{"formula": "amorphous In-Ga-Zn oxide (In:Ga:Zn = 1:3:6)", "case": "In atom (bonded to 4 O; 3.98 Å from the defect) at an O vacancy holding one H (charge +1; as H on metal; the missing O was bonded to 4 Zn; nearest metals Zn at 1.8 Å, Zn at 2.1 Å, Zn at 2.7 Å, Zn at 2.8 Å and Ga at 3.5 Å)", "xc": "r²SCAN", "remark": "not checked against measurements; a learned potential made the glass; without the cell's charged background, about 0.2 eV higher per unit of positive charge; with the core hole its sign may differ", "initial-state In 1s core-level binding energy shift relative to the In average in the defect-free film [eV]": 0.42, "initial-state In 1s core-level binding energy shift relative to the same atom in the defect-free structure [eV]": 0.11}
{"formula": "a single Rh adatom on Rh(111) with a quarter monolayer of N", "xc": "transition-state theory on r2SCAN+rVV10", "remark": "not checked against measurements; the slab's magnetism may be an artefact; the added element's arrangement is assumed; the prefactor is assumed, and may be tenfold off", "k_hop per path along the easiest direction (T = 25 °C) [s⁻¹]": 0.47, "k_hop per path along the easiest direction (T = 100 °C) [s⁻¹]": 260, "k_hop per path along the easiest direction (T = 250 °C) [s⁻¹]": 360000, "k_hop per path along the easiest direction (T = 400 °C) [s⁻¹]": 2.2e+07}
{"formula": "α-cristobalite SiO₂(101) with a single-silanol surface concentration of 4.9 × 10¹⁴ cm⁻²", "case": "reaction O-Ti(OEt)3* + H2O → O-Ti(OH)(OEt)2* + EtOH (co-reactant's ligand exchange; following O-H* + Ti(OEt)4 → O-Ti(OEt)3* + EtOH; the grafted Ti is bonded to one O of the surface), 1.63 nm² surface cell", "xc": "transition-state theory on rev-vdW-DF2//r2SCAN+rVV10", "remark": "r2SCAN+rVV10 missed its lab check on barriers; the products lie above the transition state", "log10 of the reaction rate per free site (s⁻¹) from the gas phase at 1 Torr and 300 °C": 4.9, "log10 of the reaction rate per free site (s⁻¹) from the gas phase at 1 Torr and 400 °C": 4.4, "base-10 logarithm of the forward reaction rate constant (s⁻¹) from the adsorbed complex at 100 °C": 9.8, "base-10 logarithm of the forward reaction rate constant (s⁻¹) from the adsorbed complex at 200 °C": 10.4, "base-10 logarithm of the forward reaction rate constant (s⁻¹) from the adsorbed complex at 300 °C": 10.8, "base-10 logarithm of the forward reaction rate constant (s⁻¹) from the adsorbed complex at 400 °C": 11.0}
{"formula": "Bi at the Σ13 (510) symmetric tilt grain boundary about [001] in bcc Mo", "case": "solute on the roomiest Mo site, 0.76 nm² of boundary per solute atom", "xc": "r²SCAN", "remark": "this method missed its lab check", "impurity segregation energy with respect to the substitutional position in bulk Mo (negative = attractive) [eV]": -1.93}
{"formula": "rhodium monosilicide (RhSi)", "sg": "Pnma", "case": "Al_Rh defect, chemical-potential range limited by precipitation of the pure elements or by vacancies forming spontaneously, without other compounds as competing phases", "xc": "optB86b-vdW on r2SCAN geometries", "remark": "not checked against measurements", "solution energy of Al under Rh-rich conditions, relative to bulk Al [eV]": 1.59, "solution energy of Al under Si-rich conditions, relative to bulk Al [eV]": 0.02}
{"formula": "h-BN", "sg": "P63/mmc", "case": "N on B's site next to N on B's site, at the measured lattice, charge -1, spin 1/2, about C1 symmetry, nucleus: B with 3 N at 1.43 to 1.45 Å, 2.43 Å from the atom with the most spin", "xc": "PBEsol on HSE06 geometries", "remark": "a lower, rearranged state exists", "a_iso(¹¹B) [MHz]": 15.4, "¹¹B anisotropic hyperfine constant b (A∥ = a + 2b) [MHz]": 1.84, "nuclear quadrupole coupling constant of ¹¹B [MHz]": 3.28, "atomic spin population (Voronoi partitioning) [electrons]": 0.012}
{"formula": "the reaction HCOOH* → CHOH* + O* on Ru(10-15) precovered with 1.8 PhEt per nm²", "case": "1.69 nm² cell, PhEt: ethylbenzene", "xc": "RPBE//rev-vdW-DF2", "remark": "not checked against measurements; an adsorbed state may be short-lived", "ΔEr (each adsorbed species calculated separately) [eV]": -0.81}
{"formula": "SiH₄ on Ni/Si-terminated NiSi(111) in the presence of preadsorbed chlorine (6.9 × 10¹⁴ atoms/cm²)", "case": "1.16 nm² surface supercell", "xc": "optB88-vdW//rev-vdW-DF2", "remark": "the same calculation in rev-vdW-DF2 missed its lab check on clean surfaces; it binds differently on the clean surface", "change in adsorption energy relative to the clean surface (positive = weaker binding) [eV]": 0.01}
{"formula": "tantalum(III) nitride (TaN)", "sg": "P6̄2m", "case": "ε-phase, shear on the (011̄0) plane in the [0001] direction, all other stresses relaxed", "xc": "RPBE", "remark": "not checked against measurements; in r2SCAN an instability sets in before the peak", "engineering shear strain γ at the ideal shear strength [%]": 24.5}
{"formula": "wurtzite zinc monoxide", "case": "Os_Zn defect, charge +3, spin 1/2, about Cs symmetry, nucleus: Zn with 4 O at 1.95 to 2.08 Å, 3.43 Å from the atom with the most spin", "xc": "PBEsol on HSE06 geometries", "CQ(⁶⁷Zn) [MHz]": 14.9, "atomic spin population (Voronoi partitioning) [electrons]": 0.011}
{"formula": "amorphous InGaZnO4 (cooled at 3 K/ps)", "case": "O atom (neighbours Ga at 1.82 Å (which has 4 O), Zn at 1.90 Å (4 O), Zn at 1.94 Å (4 O)), defect-free, quenched sample 7, 1 eV broadening, energy scale calibrated to ZnO's measured peak", "xc": "r2SCAN with half a core hole", "remark": "not checked against measurements; a learned potential made the glass", "O K-edge absorption cross section at the 1st of 3 peaks [Mb]": 1.01, "X-ray absorption cross-section σ at the 2nd of 3 O K-edge peaks [Mb]": 1.09, "oxygen K-edge X-ray absorption cross section at peak 3 of 3 [Mb]": 0.65}
{"formula": "interstitial-type N defect near the boundary of non-crystalline Al₂O₃ on non-crystalline InGaZn₄O₇", "case": "1.7 Å from interface 1 on the a-InGaZn₄O₇ side, q = +3: 1 Al + 2 O neighbours, q = -1: 1 O + 3 Zn neighbours", "xc": "HSE", "remark": "one site in one model; one charge is only metastable; the glass itself may hold the carrier; this method missed its lab check", "(0/-1) charge transition level above the a-InGaZn₄O₇ VBM [eV]": 2.72, "thermodynamic transition level (0/-1), energy below the conduction band minimum of amorphous InGaZn₄O₇ [eV]": -0.25, "(0/-1) charge transition level above the a-Al₂O₃ VBM [eV]": 2.53, "thermodynamic transition level (0/-1), energy below the conduction band minimum of amorphous Al₂O₃ [eV]": 2.91}
{"formula": "baddeleyite-type hafnium(IV) oxide", "case": "Si_Hf-Sn_Hf pair, charge -1, spin 1/2, about C1 symmetry, nucleus: Sn with 6 O at 2.05 to 2.44 Å, part of the defect and with the most spin", "xc": "PBEsol on HSE06 geometries", "remark": "this charge is never the stable one; the isotropic part lacks core polarization", "isotropic ¹¹⁹Sn hyperfine coupling constant A_iso [MHz]": -19969, "¹¹⁹Sn dipolar hyperfine coupling T (A∥ = a_iso + 2T) [MHz]": -92.9}
{"formula": "a regular Si atom (as a self-trapping site) near the interface of nitrided SiO2 on Si(001)", "case": "1.3 Å into the amorphous SiO2 from interface 1, at a site bonded to 2 N + 2 O", "xc": "TASK", "remark": "one site in one model; shallow levels aren't counted", "stable charge q for EV ≤ EF ≤ EC of Si [e]": 0.00}
{"formula": "cubic Sc2O3", "sg": "Ia-3", "case": "Br on O's site", "xc": "HSE", "remark": "a charge may not be stable; the host's gap may be too narrow; this method missed its lab check", "trap level Et − Ev (2+/+) [eV]": 0.62, "trap depth Ec − Et (2+/+) [eV]": 5.09}
{"formula": "Mn solute at the Ru(0001)∥bcc-Ta(110) CSL interface", "case": "one solute per 0.76 nm² of interface, lattice-matched at 6:5 surface cells with a 19.5° twist, mismatch strain of 0.2% and -1.8% taken up by Ta", "xc": "RPBE", "remark": "the same calculation in r2SCAN missed its lab check; an idealized interface, with no sites tried inside the Ta; the conductor would break within itself first", "Rice-Wang embrittlement energy per solute atom, signed negative for embrittlers and positive for cohesion enhancers, solute ending up on the Ta fracture surface [eV]": 0.37}